Computed values

rev-vdW-DF2 predicts that Al(acac)Cl* dissociation to AlCl* and acac* on Al/Co-terminated CoAl(110) (acac: acetylacetonate) (remark: DFT didn't follow the whole path) has an Al-O separation at the saddle point for the dissociating bond of 3.02 Å, a transition-state imaginary-mode wavenumber with immobile slab atoms, sign dropped of 16 cm-1, a net adsorbate charge at the transition state from Bader analysis of -1.05 e and a ZPVE correction to the forward barrier height of -0.03 eV.